First-principles data

r²SCAN run on cubic germanium [No. 227], Frank partial of interstitial type, Burgers vector 1/3⟨111⟩, line along ⟨110⟩, fault plane (111), core structure: 5/7 ring, with every atom fourfold, dipole array with cores 20 Å apart (remark: not checked against measurements) finished: prelogarithmic elastic factor = 0.376 eV/Å, excess volume per unit length = 1.8 Å³/Å
r²SCAN run on cubic silicon carbide [No. 216], Frank partial of vacancy type, Burgers vector 1/3⟨111⟩, line along ⟨110⟩, fault plane (111), lowest core structure found, dipole array with cores 13 Å apart (remark: not checked against measurements) finished: prelogarithmic elastic factor = 0.790 eV/Å, excess volume per unit length (mean of the C and Si cores) = 2.7 Å³/Å
r²SCAN run on cubic cadmium telluride [No. 216], 30° Shockley partial, Burgers vector 1/6⟨112⟩, line along ⟨110⟩, glide plane (111), core structure: shuffle set, without the glide set's core column, dipole array with cores 21 Å apart (remark: not checked against measurements) finished: prelogarithmic elastic factor = 0.054 eV/Å, excess volume per unit length (mean of the Cd and Te cores) = 7.8 Å³/Å